Computed values

r2SCAN+rVV10 run on Ti3TeSe5 (P31m) finished: density of states within about 0.4 eV of the Fermi level = 0.334 states/eV per atom, energy of mixing from TiTe2 and TiSe2 in the P-3m1 structure = 4.386 meV/atom